DFT results

With GGA-PBEsol, we obtain for WP in P-6m2 a stiffness matrix element C13 of 187.0 GPa, a stiffness matrix element C33 of 549.0 GPa, a stiffness matrix element C44 of 190.7 GPa, a ν (Hill average) of 0.254, an isotropic aggregate VP of 6.085 km/s and a transverse acoustic velocity vT in polycrystalline form of 3.493 km/s. Calculations on Sn₂AgIrHf₂ in R3m, No. 160 with DFT-LDA yield a stiffness matrix element C13 of 91.98 GPa, a stiffness matrix element C33 of 236.6 GPa, a stiffness matrix element C44 of 56.60 GPa, a ν (Hill average) of 0.306, an isotropic aggregate VP of 4.352 km/s and a transverse acoustic velocity vT in polycrystalline form of 2.302 km/s. With r²SCAN, we obtain for SnSi₁₁ in R3, No. 146 a stiffness matrix element C13 of 33.24 GPa, a stiffness matrix element C33 of 210.3 GPa and a stiffness matrix element C44 of 49.33 GPa. With GGA-PBEsol, we obtain for Mg4S3Te in P3m1 a stiffness matrix element C13 of 35.94 GPa, a stiffness matrix element C33 of 74.82 GPa, a stiffness matrix element C44 of 13.18 GPa, a ν (Hill average) of 0.359, an isotropic aggregate VP of 5.163 km/s and a transverse acoustic velocity vT in polycrystalline form of 2.422 km/s. With WC, we obtain for ordered ZnSe₀.₅Te₀.₅ in R3m, No. 160 a stiffness matrix element C13 of 37.57 GPa, a stiffness matrix element C33 of 100.5 GPa, a stiffness matrix element C44 of 20.46 GPa, a ν (Hill average) of 0.325, an isotropic aggregate VP of 4.022 km/s and a transverse acoustic velocity vT in polycrystalline form of 2.050 km/s. Calculations on AlBi₂ScO₆ in R3̄, No. 148 with GGA-PBEsol yield a stiffness matrix element C13 of 54.18 GPa, a stiffness matrix element C33 of 222.1 GPa, a stiffness matrix element C44 of 66.55 GPa, a ν (Hill average) of 0.245, an isotropic aggregate VP of 5.355 km/s and a transverse acoustic velocity vT in polycrystalline form of 3.111 km/s. With r²SCAN, we obtain for In2AlP2As in P3m1 a stiffness matrix element C13 of 38.59 GPa, a stiffness matrix element C33 of 140.7 GPa, a stiffness matrix element C44 of 31.40 GPa, a ν (Hill average) of 0.280, a Vickers hardness (empirical model) of 5.505 GPa and an isotropic aggregate VP of 5.202 km/s. Calculations on TiPbO₂Se in P4mm, No. 99 with GGA-PBEsol yield a stiffness matrix element C13 of 74.11 GPa, a stiffness matrix element C33 of 104.0 GPa, a stiffness matrix element C44 of 21.83 GPa, a ν (Hill average) of 0.340, an isotropic aggregate VP of 4.605 km/s and a transverse acoustic velocity vT in polycrystalline form of 2.269 km/s.